r2SCAN+U gives triclinic DyNiPtO<sub>4</sub> in P-1 a ρ of 9.36 g/cm3, an energy above the convex hull of competing phases of 96 meV/atom and an electronic density of states at the Fermi level N(E<sub>F</sub>) of 0.13 per eV per atom. rev-vdW-DF2 gives orthorhombic PdSiS<sub>3</sub> in Cmmm a net magnetic moment μ of 0.00 μ_B/atom. r2SCAN+rVV10 gives BaCdInBi2 in I-4m2 a net magnetic moment μ of 0.00 μ_B/atom. HSE06 predicts that Na2TiO2S in Cmcm has a calculated direct gap E<sub>g</sub>^dir of 3.64 eV. r²SCAN gives monoclinic Y<sub>2</sub>ZnRuO<sub>6</sub> in P2<sub>1</sub> a net magnetic moment μ of 0.00 μ_B/atom. r2SCAN+DMFT at 600 K with a fixed double counting predicts that orthorhombic HfMnP in Pnma (double counting: fixed, bands: r2scan, kelvin: 600) has a magnetic-ion PDOS normalized to the total DOS at the poorer DMFT gap edge (0 when the gap is absent or determined by a wide band) of 0.00 %. r²SCAN gives the (321) surface of Ta2ReOs3Al2 in Pn-3m a γ<sub>surf</sub> of 3.35 J m-2. r2SCAN+U gives monoclinic Ba<sub>2</sub>Mn<sub>2</sub>Fe<sub>7</sub>AlO<sub>16</sub> in P2 a calculated band-gap energy of 2.30 eV.